First-principles data

Calculations on the LaOBr(001) (matlockite structure)/Cr(110) interface with r²SCAN+rVV10 (remark: this method failed a lab check: a work of adhesion's change between two substrates) yield a reversible work per unit area to separate the interface into two free surfaces of 0.59 J/m², a work of adhesion (capped at twice the metal surface energy) of 0.59 J/m² and a contact angle θ of 144 °.